At the DFT (PBEsol) level, the (101) surface of IrZr2 (No. 140) (4.3 Å film) shows a density of states N(E) averaged over approximately E_F ± 0.2 eV of 1.195 states/eV per atom.
According to SCAN, γ-titanium monoaluminide (No. 123) has a density of states N(E) averaged over approximately E_F ± 0.4 eV of 0.798 states/eV per atom.
At the r²SCAN+D4 level, P at the S position (PS) (site 5 of 5) in Cd6S5Se (No. 1) (1 in 10) (remark: doubtful: the moment doesn't fit the electron count, so bands are partly filled on this k-mesh) shows a total spin magnetic moment of the cell of 0.877 Bohr magnetons and a maximum atom-resolved spin moment of 0.216 Bohr magnetons.
According to DFT (PBEsol), BaZn2 (No. 74) has a formation energy from the elements of -0.18 eV/atom.